Simulation summary

- Fe1 Ge2 Mn4 N2 V1 (I422): DFT-PBEsol (remark: doubtful) magnetic moment 0.33 μ_B/atom
- Co2Ni2GeSi (P4mm): rev-vdW-DF2+SOC magnetic moment 0.01 μ_B/atom
- CrRh6Sn (P4/mmm): MS1 magnetic moment 0.14 μ_B/atom
- SrNi3O4 (Cmmm), on the lattice of SrCu3O4: WC magnetic moment 0.28 μ_B/atom
- strontium cobalt oxide Sr$_2$Co$_3$O$_5$ (Cmmm): DFT-r2SCAN magnetic moment 0.65 μ_B/atom
- chromium platinum phosphide CrPt$_5$P (P4/mmm), spins alternating (001) planes: DFT-r2SCAN magnetic moment 0.00 μ_B/atom
- scandium silver manganese selenide Sc$_3$Ag$_3$MnSe$_8$ (R-3m): DFT-r2SCAN magnetic moment 0.21 μ_B/atom
- nickel silicide Ni$_5$Si (Cmmm), +1.6% biaxial strain in the (001) plane: OFR2 magnetic moment 0.20 μ_B/atom